Computed values

HSE run on O-site N near the a-HfO2/a-InGaZn4O7 interface, 5.5 Å into the amorphous HfO2 from interface 2, at a site bonded to 4 Hf (remark: one site in one model; includes a wider rearrangement of the stack; not converged with the cell's size; this method missed its lab check; includes rebonding) finished: ΔQ between the relaxed geometries of charge states +4 and -1 = 46.6 amu^½ Å
r²SCAN+rVV10 run on acetylacetone (enol) adsorbed on zinc-blende ZnS(110), with one H2S for each top Zn, a third of them split into SH and H, coverage 0.82 per nm², intact finished: net Bader charge of the adsorbate = 0.01 e, ΔE_vac on adsorption = -0.85 eV